MnAg7AuCu2 [No. 8] by GGA-PBEsol → net magnetization 0.37 Bohr magnetons per atom
YCu4(001) surface [No. 139], 4.4 Å slab by r2SCAN meta-GGA → density of electronic states g(E) within roughly 0.2 eV on either side of the Fermi level 0.577 states/eV per atom
Cs2BiF6 [P-3m1], (10-10) surface, 22.4 Å film by r2SCAN meta-GGA → surface energy γ 0.17 J/m^2
RbScTe2 [R-3m], (11-20) surface, 6.4 Å film by DFT-LDA → EA 3.36 eV
MoPd3(100) surface [No. 139], 5.7 Å slab by SevenNet-0 (machine-learned potential) → surface energy γ 2.02 J/m^2
InAl3Sb4 [R3m] by GGA-PBEsol → average volume per atom 30.6 Å³/atom
BaAgBiSe3 [No. 11] by HSE06 hybrid DFT → closest atom–atom distance 2.716 angstrom
Ta2VRu5 [No. 55] by PBEsol+DMFT → maximum PM-phase persistent d-shell moment 0.082 μ_B, maximum instantaneous local moment of a d shell 1.759 μ_B
Pd5HgP [No. 123], neutral Pd vacancy (12-fold site), 28 atoms per supercell by GGA-PBEsol → density of electronic states g(E) within roughly 0.4 eV on either side of the Fermi level 0.413 states/eV per atom
Fe2BiSbO8 [No. 71] by PBEsol+U (remark: not the ground state) → maximum local spin moment 4.400 μ_B
Ba2Ag3ZnAl4 [No. 115], neutral Zn vacancy, 40 atoms per supercell by r²SCAN+SOC → density of electronic states g(E) within roughly 0.4 eV on either side of the Fermi level 0.584 states/eV per atom
zinc selenide (ZnSe) [No. 136], (101) slab, 10.4 Å slab by r2SCAN meta-GGA → VBM depth below vacuum 6.02 eV [measured: ZnSe (F-43m): ionisation energy 6.7 eV (approximate value)]